Calculated properties

1. B-Nb2O5 [C2/c], Au_i defect, in the growth that favours it most, with chemical potentials relative to the elements of 0 eV for Au: r2SCAN with HSE06 band edges (remark: a lower state may be missing; an unsure finite-size correction; not checked against measurements) energy of formation for net charge +5 with the electron chemical potential at the VBM -6.39 eV, energy of formation for net charge +4 with the electron chemical potential at the VBM -4.80 eV
2. (V_N + H) near the interface of polar-oriented GaN with overlying Si3N4, 6.0 Å into the GaN from interface 2, the N face, (000-1), of GaN against Si3N4: HSE06 (remark: one site in one model) net spin moment, q = +1 1 Bohr magnetons, shortest interatomic distance from the H atom to a bonded neighbour, Ga, charge state +1 1.772 Å, IAO partial charge on H (charge state +1) -0.14 e, Hirshfeld spin population of the most spin-polarized atom, Ga, charge state +1 0.24 Bohr magnetons
3. amorphous mixed oxide of indium, gallium and zinc in the atomic proportions 1:4:1, O atom (bonded to 1 In and 2 Zn; 3.63 Å from the defect) at an O vacancy holding two H (charge +2; as one H on metal and a hydroxyl; the missing O was bonded to 1 In, 1 Ga and 1 Zn; nearest metals Ga at 2.1 Å, Zn at 2.2 Å, In at 2.7 Å, Ga at 2.8 Å and Zn at 3.1 Å): r²SCAN (remark: not checked against measurements; a learned potential made the glass; without the cell's charged background, about 0.2 eV higher per unit of positive charge; with the core hole its sign may differ) O 1s binding energy shift without final-state effects, relative to the O average in the defect-free film -0.20 eV, initial-state oxygen 1s core-electron binding energy minus that of the same atom without the defect 0.29 eV
4. ligand-exchange pathway from TaF5 + GeH4 to TaHF4 + GeH3F in the gas phase: ωB97M-V//ωB97X-D3(BJ) (remark: not checked against measurements; the saddle lies below the separated products) enthalpy of the singlet transition state relative to the separated reactants at 298 K 91.7 kJ mol⁻¹
5. amorphous Si3N4 substrate covered with NH2 at 4.3 per nm² and NH at 4.3 per nm², etch step (*N)SiF3 + HCl(g) → *NH + SiClF3(g) (HCl breaking the last Si-N back bond; once the site has reacted with 2 HF), at the Si that starts bonded to F at 1.57, F at 1.58, F at 1.59 and N at 1.68 Å, whose 1.68 Å bond breaks, 1.16 nm² cell: r2SCAN+rVV10 (remark: this method missed its lab check on barriers; a higher saddle may lie on the way; its edge-sharing tetrahedra may be unusually reactive; one patch of a glass that a learned potential made; one site of one small amorphous model; the reference surface relaxed to a lower form; the surface is metastable, as it has a lower form) barrier height relative to the separated reactants 2.13 eV, energy barrier for the back reaction from the adsorbed product complex 2.19 eV
6. CuAu-I ordered In0.5Ga0.5As [P-4m2], V_Ga–S_As center, In and Ga in alternate (001) planes (the real alloy is mostly random), charge -2: r²SCAN average net Bader charge of 2 gallium atoms at a distance of 4.3 Å from the defect centre 0.64 e, average net Bader charge of 2 indium atoms at a distance of 4.4 Å from the defect centre 0.67 e, average net Bader charge of 2 indium atoms at a distance of 5.2 Å from the defect centre 0.68 e, QTAIM charge of a single As atom 5.2 Å away from the defect centre -0.70 e, QTAIM charge of a single Ga atom 5.3 Å away from the defect centre 0.64 e
7. α-cristobalite SiO2(101) with a single-silanol density of 4.9 nm⁻², band of the O-H stretch of OH bonded to Hf and Ta (one mode per cell) at the reacting site after the step Ta-O-H* + HfCl4 → Ta-O-HfCl3* + HCl (earlier: TaCl5 binds at O-H and loses Cl as HCl, then H2O replaces the grafted group's Cl with OH, releasing HCl (four times)), 1.6 nm² cell: r2SCAN+rVV10 (remark: such values missed their lab check in r2SCAN+rVV10; the product may have lower forms) vibrational frequency in the harmonic approximation 3810 cm⁻¹, anharmonic frequency (Morse estimate) 3623 cm⁻¹, harmonic wavenumber with deuterium substituted for hydrogen 2774 cm⁻¹
8. amorphous Ga-Zn-O with Ga:Zn = 5:1, Zn atom (bonded to 4 O and 1 H; to 4 O without the defect; 1.72 Å from the defect) at an O vacancy with one H 2.4 Å away (charge -1; as H on metal; the missing O was bonded to 3 Ga; the metals nearest to the vacant site are Ga at 1.5 Å, Ga at 1.7 Å, Ga at 2.1 Å, Ga at 3.1 Å and Zn at 3.4 Å): r²SCAN (remark: such values missed their lab check; a learned potential made the glass; metals trap two of the electrons) C_Q(⁶⁷Zn) 17.4 MHz, electric-field-gradient (EFG) asymmetry η 0.26
9. short-circuited Pt/o-Hf0.5Zr0.5O2/Pt heterostructure (polar Pca2_1 phase, all layers (111)-oriented), 6 cation planes thick, ordered alloy, fcc Pt strained to fit the film, abrupt single-domain model, polarization counted from cubic fluorite, with La in place of all the outermost cations and 1/2 O removed for each outermost cation at its top interface, polarized away from the top interface: RPBE on r2SCAN+rVV10 geometries (remark: not checked against measurements) through-thickness electric field in the film (positive along P, negative against it) -6.5 MV/cm
10. A-La2O3, Ge_La–F_O center, in its lowest form at each charge: r²SCAN (remark: its two charges lie on unlike sites or axes; not checked against measurements) ε(+2/0) − E_v 2.60 eV, shift per unit pressure of the (+2/0) defect level measured from the valence band edge, E_T − E_V 8 meV/GPa, shift per unit pressure of the (+2/0) trap depth measured from the conduction band edge, E_C − E_T -7 meV/GPa
11. interstitial O2 molecule in a-InGaZnO of composition In:Ga:Zn = 2:1:2: HSE06 (remark: a learned potential made the glass; not checked against measurements, and a related check on crystals missed) standard deviation of the (0/-2) charge transition level across sites adjacent to voids 0.25 eV, standard deviation of the (-1/-2) charge transition level across sites adjacent to voids 0.38 eV
12. AlN, V_Al–Y_Al center, charge -3, atom: Al with 4 N at 1.77 to 1.92 Å, 3.2 Å from the defect: r2SCAN ΔSCF (remark: such values missed their lab check, which had only other elements) Al 2p BE shift vs. pristine crystal -1.70 eV, initial-state contribution to the Al 2p core-level shift relative to the perfect crystal -1.66 eV, final-state contribution to the Al 2p core-level shift relative to the perfect crystal -0.04 eV
13. unsupported (001) nanosheet comprising 6 cationic layers of m-ZrO2 (P21/c), with 3 H2O taken up on each face per 27 Å² cell: r2SCAN+rVV10 (remark: not checked against measurements; sensitive to the arrangement of H) absolute value of the vacuum-level discontinuity across the film 0.00 eV, ionisation potential shift relative to the clean slab (measured from the bulk valence band maximum, averaged over the two faces) -1.51 eV
14. amorphous In-Zn oxide (In:Zn = 2:1), In atom (with a share of the trapped electrons; neighbours O at 2.05, 2.08 and 2.14 Å; nearest metal In at 2.78 Å; 5.04 Å from the defect) at interstitial H (charge -1; as a hydroxyl; nearest metals Zn at 2.4 Å, In at 2.5 Å, Zn at 2.8 Å, Zn at 2.8 Å and Zn at 2.9 Å): LAK on r2SCAN geometries (remark: such values missed their lab check, which had only other elements; a learned potential made the glass; it may ionize in a larger cell; metals trap two of the electrons, and in HSE06 such forms are almost never as stable as charge +1; includes a lasting rearrangement of the glass) QCC C_Q for In-115 -197 MHz, electric-field-gradient (EFG) asymmetry η 0.86
15. gaseous BMeCl2, name: dichloro(methyl)borane: binary-encounter-Bethe (BEB) theory on G0W0 levels//ωB97X-D3(BJ) (remark: not checked against measurements) energy of the electron-impact ionisation cross-section maximum 70 eV
16. amorphous In-Ga-O with In:Ga = 2:1, O atom (bonded to 3 In and 1 Ga; 3.14 Å from the defect) at two interstitial H from a split H2 (charge 0; as one H on metal and a hydroxyl; the metals nearest to either H are In at 1.8 Å, Ga at 2.6 Å, In at 2.7 Å, In at 2.7 Å and In at 2.8 Å): LAK on r2SCAN geometries (remark: such values missed their lab check; a learned potential made the glass) ¹⁷O quadrupole coupling constant (C_Q) -1.91 MHz
17. O vacancy near the o-Hf0.5Zr0.5O2(100)/a-SiO2 interface, 0.6 Å into the amorphous SiO2 from interface 1, total charge +2, reaction: H in the O vacancy + H on a nearby anion → the vacancy + H2: HSE06 (remark: one path at one site in one model; the products have a lower arrangement; not checked against measurements) reaction energy ΔE_r (E_FS − E_IS) 1.70 eV
18. short-circuited TiN(111)/Pca2_1-Hf0.5Zr0.5O2(001)/TiN(111) heterostructure with each electrode terminated by its N plane, 8 cation planes thick, ordered alloy, rock-salt TiN strained to fit the film, abrupt single-domain model, polarization counted from cubic fluorite, with 1/2 O removed for each outermost cation at its top interface, polarized away from the top interface, planes counted from the interface that the polarization points away from: r2SCAN+rVV10 (remark: not checked against measurements) mean net Bader charge on the cations of cation layer 1 2.60 e, mean net Bader charge on the cations of cation layer 2 2.66 e, mean net Bader charge on the cations of cation layer 3 2.66 e, mean net Bader charge on the cations of cation layer 4 2.66 e, mean net Bader charge on the cations of cation layer 5 2.67 e, mean net Bader charge on the cations of cation layer 6 2.67 e
19. Ta_Cu substitutional defect at the Σ5(210)[001] STGB in fcc Cu, one Ta atom per 0.14 nm² of boundary, pulled along its normal at 0 K with the lateral lattice held, 30-site bicrystal 3.6 Å across at its narrowest with boundaries 12 Å apart, strain counted from the clean bicrystal's length, tension positive: RPBE normal stress at 0% strain -4.0 GPa, normal stress at 3% strain 1.4 GPa, normal stress at 6% strain 5.9 GPa, normal stress at 9% strain 9.5 GPa, normal stress at 12% strain 12.2 GPa, normal stress at 15% strain 14.1 GPa
20. one H2 molecule on free-standing monolayer 1H-MoSe2 with a vacancy of one Mo and three of its Se neighbours (cut from the upper face): RPBE-D3(0) on r2SCAN+rVV10 geometries (remark: r2SCAN+rVV10 missed its lab check on the few such cases measured; the defect has reconstructed, with an atom moved to another site; the molecule can also react with the sheet) adsorption energy E_ads (upper-face physisorbed state, negative if bound) -0.086 eV
21. amorphous SrTiO3 with one added Mo atom, charge +2, mean over cells' lowest sites: r²SCAN (remark: this method missed its lab check; a learned potential made the glass; charge or spin leaves the guest in some cells) separation of the molybdenum atom from its closest neighbor 2.01 Å
22. 2+/1+ couple of [Ru(HO2)2(H2O)4] in water, ligand, in any protonation state: peroxide: r2SCAN-D4/SMD//B3LYP-D4 with 12 explicit outer waters (remark: the method's mean absolute error on like measurements is 0.30 V; a ligand is largely a radical, so the oxidation state is only formal) E° vs SHE 0.62 V
23. single Co adatom on Cu-substituted Al(111) (Cu in 1/4 of the top layer): RPBE (remark: not checked against measurements; the adatom is metastable, as it's lower once it enters or rearranges the surface; functionals disagree on its spin; the added element's arrangement is assumed) adatom–surface atom exchange barrier, E_ex 0.267 eV
24. monoclinic Ga2O3, Br_O defect, charge +2, spin 1/2, on the O site with 3 Ga at a mean 1.91 Å, about C1 symmetry, nucleus: O with 3 Ga at 1.93 to 2.16 Å, with the most spin: PBEsol on HSE06 geometries (remark: this charge is never the stable one) ¹⁷O A_iso -40.5 MHz, ¹⁷O dipolar hyperfine coupling T (A∥ = a_iso + 2T) -71.4 MHz, ¹⁷O quadrupole coupling constant -5.08 MHz, net unpaired spin inside the atomic Voronoi polyhedron 0.463 electrons
25. dissociation of adsorbed HCOOH into CHOH* and O* on Ru(10-15) carrying 0.6 p-cymene per nm², 1.69 nm² cell, cymene: p-cymene: r2SCAN+rVV10//rev-vdW-DF2 (remark: the same calculation in rev-vdW-DF2 missed its lab check on clean surfaces' barriers; the barrier may be far too high, as the path may not begin at the reactant's lowest pose; the search may have missed a lower arrangement of the layer; the clean surface was searched harder than the layer; the clean surface's value is doubtful; the clean surface's cell may differ in width) E_TS(covered) − E_TS(clean), both relative to the gas phase 0.09 eV
26. amorphous mixed oxide of indium, gallium and zinc in the atomic proportions 3:1:2, O atom (bonded to 2 In and 2 Ga; 3.00 Å from the defect) at an O vacancy (charge 0; the missing O was bonded to 3 In and 1 Ga; nearest metals In at 1.5 Å, Ga at 1.8 Å, In at 2.3 Å, In at 2.4 Å and Zn at 3.0 Å): r²SCAN (remark: such values missed their lab check; a learned potential made the glass; it may ionize in a larger cell) ¹⁷O quadrupole coupling constant (C_Q) -2.92 MHz, electric-field-gradient (EFG) asymmetry η 0.80
27. amorphous Ta2O5, reaction Ta-O + H2S → Ta-SH + H-O of one molecule with one Ta-O bond, mean over 3 typical bonds: r2SCAN+rVV10 (remark: this method missed its lab check on reaction energies; a learned potential made the glass; the search is unsure in glasses with a metal; many such bonds gave no path; at some sites the attacked bond doesn't fully break) ΔE_r with respect to the isolated gas molecule and the empty glass host (exothermic if < 0) 1.27 eV
28. CH2CH* → CH2C* + H* on Ir(100): optB88-vdW//rev-vdW-DF2 (remark: not checked against measurements) energy of reaction with all species adsorbed separately -0.20 eV
29. polar orthorhombic (Pca21) HfO2 with Y on 9.38% of the cation sites and V on 9.38% of the cation sites, stress-free, one quasi-random Hf26Y3V3O64 cell, uniform polarization reversal with oxygen crossing the cation planes, through Pbcm: r2SCAN+rVV10 volume per cation site at the transition state 32.46 Å^3, calculated E_gap (at the transition state) 2.06 eV
30. elementary step SiCl4* → SiCl3* + Cl* on the Co/Si-terminated CoSi(100) surface precovered by 1.3 iPr-amd nm⁻², 1.56 nm² cell, iPr-amd: N,N'-diisopropylacetamidinate: harmonic transition-state theory on RPBE//rev-vdW-DF2 (remark: DFT didn't follow the whole path; may be too fast, as any rise to the separated fragments isn't counted; the reactant is unbound in this method, so this means little) log10 of the forward rate constant in s⁻¹ at 200 °C 4.4, log10 of the forward rate constant in s⁻¹ at 300 °C 5.8, log10 of the forward rate constant in s⁻¹ at 400 °C 6.8
31. bare α-Al2O3(0001), reaction AlCl3* + CH3CN(g) → AlCl3(CH3CN)* at a top Al atom (originally bonded to 3 O), 1.37 nm² cell: rev-vdW-DF2//r2SCAN+rVV10 (remark: not checked against measurements; a state may be metastable) ΔE of ligand uptake 1.42 eV
32. dissociation of adsorbed SiH2Cl2 into SiHCl2* and H* on Si-terminated NiSi2(111) bearing 1.7 PF3 per nm², 1.15 nm² cell: rev-vdW-DF2 (remark: this method missed its lab check on clean surfaces' barriers; an adsorbed state may be short-lived) E_TS − E_IS, with the adsorbed reactant as initial state 0.47 eV, reverse activation energy relative to the separately adsorbed products 1.36 eV